At the HSE06 hybrid DFT level, S-site I (site 1 of 2) in Cu$_{2}$Al$_{2}$S$_{3}$Te in C2 (sublattice concentration 1/12) shows a calculated largest energy gap near the Fermi level of 1.204 eV and a calculated energy gap between occupied and unoccupied states of 0.000 eV.

According to rVV10, a neutral Sn interstitial in TlSnCl3 in P-1 (30-atom cell) (remark: doubtful) has a calculated largest energy gap near the Fermi level of 1.207 eV.

At the HLE16 level, Br-site S in Li$_{4}$CuNBr$_{2}$ in Immm (sublattice concentration 1/10) shows a calculated largest energy gap near the Fermi level of 2.410 eV and a calculated energy gap between occupied and unoccupied states of 0.000 eV.

At the HSE06 hybrid DFT level, Ge-site Tl in PdGeS in Pca2$_{1}$ (sublattice concentration 1/8) shows a calculated largest energy gap near the Fermi level of 0.219 eV and a calculated energy gap between occupied and unoccupied states of 0.000 eV.

According to HSE06 hybrid DFT, Si-site Pb (next to 4 Si) in SiSn in I$\bar{4}$ (sublattice concentration 1/15) has a calculated largest energy gap near the Fermi level of 0.898 eV and a calculated energy gap between occupied and unoccupied states of 0.898 eV.

At the HSE06 hybrid DFT level, Cd$_{2}$Zn$_{3}$Se$_{5}$ in Cm shows a calculated largest energy gap near the Fermi level of 1.866 eV and a calculated energy gap between occupied and unoccupied states of 1.866 eV.

At the r²SCAN+D3(BJ) level, GeSiN$_{2}$O in Pc shows a calculated largest energy gap near the Fermi level of 3.747 eV and a calculated energy gap between occupied and unoccupied states of 3.747 eV.

At the TASK level, a neutral S-on-Sn antisite defect (site 3 of 3) in HfSn$_{3}$S$_{6}$Se$_{2}$ in P3m1 (36-atom supercell) shows a calculated largest energy gap near the Fermi level of 1.149 eV and a calculated energy gap between occupied and unoccupied states of 1.149 eV.